Calculated properties

Crystal & Space group & System & Theory & Frequency below which heat is carried (50%) [cm-1] & Frequency below which heat is carried (90%) [cm-1] \\
\hline
NiTiF$_6$ & R$\bar{3}$, rhombohedral & temp. 300 K & r²SCAN+U & 74 & 220 \\